Computed values

compound  symmetry  system  functional  volume [Å³ per atom]
V2Mo3  R-3m, No. 166  -  DFT (PBEsol)  14.3
Na4RaP2  R-3m, No. 166  -1% axial strain in the [1-100] direction  PET-MAD-S 1.6+D3(BJ) (machine-learned potential)  25.5